Calculated properties

At the HSE06 on r²SCAN geometries level, a Zn atom (bonded to 4 O at 1.93 to 2.12 Å) in amorphous GaZnO_x (Ga/Zn = 1/5) (quenched sample no. 4, free of defects) (remark: such values missed their lab check; a learned potential made the glass) shows a C_Q(⁶⁷Zn) of 19.1 MHz.